Simulation summary

Compound & Case & Method & Remark & Result \\
\hline
amorphous oxide with a metal composition of In:Ga:Zn = 1:3:6 & O atom (bonded to 1 Ga and 3 Zn at 1.90 to 2.09 Å), defect-free, melt-quenched sample 4 & r2SCAN meta-GGA & such values missed their lab check; a learned potential made the glass & quadrupole coupling C_Q of ¹⁷O -1.97 MHz; field-gradient asymmetry η 0.74 \\
non-crystalline In-Zn oxide of metal composition In:Zn = 5:1 & O atom (bonded to 4 In; 3.08 Å from the defect) at interstitial H (charge -1; as H on metal; nearest metals In at 1.9 Å, In at 1.9 Å, Zn at 2.8 Å, Zn at 2.9 Å and In at 3.1 Å) & LAK on r2SCAN geometries & such values missed their lab check; a learned potential made the glass; usually not the lowest form at this charge; includes a lasting rearrangement of the glass & quadrupole coupling C_Q of ¹⁷O 2.67 MHz \\
a-InGaZnO₄ & O atom (bonded to 1 In, 1 Ga and 2 Zn; 2.92 Å from the defect) at an O vacancy (charge 0; the missing O was bonded to 2 In and 2 Ga; nearest metals In at 1.6 Å, Ga at 2.0 Å, Ga at 2.4 Å, In at 2.6 Å and Zn at 2.9 Å) & HSE06 on r2SCAN geometries & such values missed their lab check; a learned potential made the glass & quadrupole coupling C_Q of ¹⁷O -1.64 MHz \\
a-Ga₂O₃ & O atom (bonded to 3 Ga; 2.59 Å from the defect) at an O vacancy holding two H (charge 0; as two H on metals; the missing O was bonded to 3 Ga; nearest metals Ga at 1.6 Å, Ga at 1.8 Å, Ga at 2.7 Å, Ga at 2.8 Å and Ga at 3.4 Å) & HSE06 on r2SCAN geometries & such values missed their lab check; a learned potential made the glass & quadrupole coupling C_Q of ¹⁷O 6.80 MHz \\